DFT results

cubic yttrium oxide (space group Ia-3), Al-for-Y substitution (Al_Y), Y site with O coordination number 6 and average bond distance 2.28 Å, supercell moment 1 μB for charge +1, 0 μB for charge 0 by DD-r2SCAN (remark: the host also self-traps holes; such barriers missed their lab check, and real ones can be far lower) -> nonradiative hole capture barrier in the Marcus approximation, charge state 0 before capture 0.02 eV
low quartz (silica), Al–F complex (Al_Si–F_i), total spin moment of 0 μB in the 0 charge state and 1 μB in the -1 charge state by HSE (remark: the same atoms are lower as another defect; a lower electronic state was found; the carrier changes its orbital on the way; one vibration describes it poorly; such barriers missed their lab check, and real ones can be far lower) -> Marcus barrier for conduction-band electron capture by the 0 charge state 0.16 eV, classical hole-capture energy barrier from the crossing of the configuration-coordinate curves, initial charge -1 0.10 eV, nonradiative hole capture barrier in the Marcus approximation, charge state -1 before capture 0.13 eV
4H-SiC (space group P63mc), C on Si's site next to F on C's site, on the hexagonal site of Si and the quasi-cubic site of C, net spin 1 μB at charge +2 and 0 μB at charge +1 by HISS (remark: may be a broken-symmetry spin state; other motions may carry the capture; one vibration describes it poorly; the carrier moves to other atoms on the way, and a lower barrier may exist; such barriers missed their lab check, and real ones can be far lower) -> Marcus barrier for conduction-band electron capture by the +2 charge state 0.30 eV
cubic C (carbon) (space group Fd-3m), vacancy–H complex (V_C–H_i), total spin moment of 2 μB in the -1 charge state and 1 μB in the -2 charge state by HISS (remark: such barriers missed their lab check, and real ones can be far lower) -> Marcus barrier for conduction-band electron capture by the -1 charge state 1.61 eV
monoclinic zirconia, Mg-for-Zr substitution (Mg_Zr), total spin moment of 2 μB in the +2 charge state and 1 μB in the +1 charge state by HISS (remark: the same atoms are lower as another defect; the carrier changes its orbital on the way; the host also self-traps holes; such barriers missed their lab check, and real ones can be far lower) -> nonradiative hole capture barrier in the Marcus approximation, charge state +1 before capture 0.05 eV
c-silicon, In–Fe complex (In_Si–Fe_i), total spin moment of 4 μB in the +1 charge state and 3 μB in the 0 charge state by HSE (remark: such barriers missed their lab check, and real ones can be far lower) -> nonradiative hole capture barrier in the Marcus approximation, charge state 0 before capture 0.03 eV
wurtzite gallium nitride, Ca–vacancy complex (Ca_Ga–V_Ga), net magnetization 1 μB (q = -1), 2 μB (q = -2), metastable geometry for q = -2 by DD-r2SCAN (remark: one charge is never the lowest (negative U); the pair isn't bound at some charges; from an extrapolated curve; such barriers missed their lab check, and real ones can be far lower) -> Marcus barrier for conduction-band electron capture by the -1 charge state 0.09 eV, classical hole-capture energy barrier from the crossing of the configuration-coordinate curves, initial charge -2 1.77 eV, nonradiative hole capture barrier in the Marcus approximation, charge state -2 before capture 1.21 eV
rutile TiO2 (space group P42/mnm), Re on Ti's site, net spin 0 μB at charge +3 and 1 μB at charge +2 by HSE (remark: depends on the cell's size; such barriers missed their lab check, and real ones can be far lower) -> Marcus barrier for conduction-band electron capture by the +3 charge state 0.07 eV